Calculated properties

[LAK ΔSCF on r2SCAN geometries] Ru(0001)/a-SiO2/Ru(0001) MIM structure with 1.1 added oxygen atoms per nm², Si atom (bonded to 4 O at 1.62 to 1.67 Å; 5.0 Å into the amorphous SiO2 from the electrode's outer plane) in a stack (remark: atoms' shifts narrowly missed their lab check; one small model of the interface; the oxide's binding energies are probably too high): Si 2p BE (vs. EF, calibrated to one measured line) = 103.65 eV
[HSE06 ΔSCF] Si4O5N2 film on the Si(001) substrate, mean line of the regular Si atoms inside the Si in a stack (remark: one small model of the interface): Si 2p BE (vs. Si VBM, calibrated to one measured line) = 99.16 eV
[HSE06 ΔSCF] HfO2/SiO2 on Si(001) (model 2), mean line of the regular Si atoms inside the amorphous SiO2 on the channel's upper face in a stack (remark: one small model of the interface; includes this model's interface dipole): Si 2p BE (vs. Si VBM, calibrated to one measured line) = 103.21 eV
[PBEsol ΔSCF on HSE06 geometries] SiO2 on Si(110) (model 2), mean line of the regular Si atoms inside the amorphous SiO2 in a stack (remark: one small model of the interface; includes this model's interface dipole): Si 2p BE (vs. Si VBM, calibrated to one measured line) = 103.33 eV
[HSE06 ΔSCF] HfO2/SiO2 on strained Si0.5Ge0.5(001) with the in-plane lattice constant of Si, mean line of the regular Si atoms inside the Si0.5Ge0.5 in a stack (remark: one small model of the interface; the alloy is an ordered stand-in): Si 2p XPS binding energy from the valence-band edge of Si0.5Ge0.5, calibrated with one measured peak = 99.69 eV
[PBEsol ΔSCF on r2SCAN geometries] amorphous HfO2 and amorphous SiO2 between TiN(001) electrodes with 1.7 more O per nm², Si atom (bonded to 4 O at 1.59 to 1.65 Å; 4.1 Å into the amorphous SiO2 from the electrode's outer plane) in a stack (remark: atoms' shifts narrowly missed their lab check; one small model of the interface; the oxide's binding energies are probably too high): Si 2p BE (vs. EF, calibrated to one measured line) = 103.65 eV
[r2SCAN ΔSCF on HSE06 geometries] SiO2/Si3N4 interface model 2, mean line of the regular Si atoms inside the amorphous SiO2 in a stack (remark: one small model of the interface; includes this model's interface dipole): Si 2p core-electron binding energy (CEBE) relative to Ev of amorphous Si3N4, after one-point calibration to experiment = 103.00 eV
[HSE06 ΔSCF] SiO2/Si0.75Ge0.25(110) strained to Si, mean line of the regular Si atoms inside the amorphous SiO2 in a stack (remark: one small model of the interface; includes this model's interface dipole): Si 2p XPS binding energy from the valence-band edge of Si0.75Ge0.25, calibrated with one measured peak = 103.31 eV
[r2SCAN ΔSCF] amorphous SiO2 layer between (001)-oriented TiN electrodes with an additional 1.7 oxygen atoms per square nanometre, Si atom (bonded to 5 O at 1.71 to 1.90 Å and 1 N at 1.98 Å; bonded to the added O; 2.1 Å into the amorphous SiO2 from the electrode's outer plane) at interstitial O (2.0 Å into the amorphous SiO2 from the electrode's outer plane) in a stack (remark: atoms' shifts narrowly missed their lab check; one small model of the interface; the oxide's binding energies are probably too high): Si 2p BE (vs. EF, calibrated to one measured line) = 103.03 eV
[r2SCAN ΔSCF on HSE06 geometries] ZrO2/SiO2/(001) Si heterostructure, mean line of the regular Si atoms inside the amorphous SiO2 on the channel's upper face in a stack (remark: one small model of the interface; includes this model's interface dipole): Si 2p BE (vs. Si VBM, calibrated to one measured line) = 103.08 eV
[PBEsol ΔSCF on HSE06 geometries] Al2O3/SiO2 on Si(001), mean line of the regular Si atoms inside the amorphous SiO2 on the channel's lower face in a stack (remark: one small model of the interface; includes this model's interface dipole): Si 2p BE (vs. Si VBM, calibrated to one measured line) = 102.99 eV
[r2SCAN ΔSCF on HSE06 geometries] SiO2/GaN(1-100) stack, mean line of the regular Si atoms inside the amorphous SiO2 in a stack (remark: one small model of the interface): Si 2p XPS binding energy from the valence-band edge of GaN, calibrated with one measured peak = 101.19 eV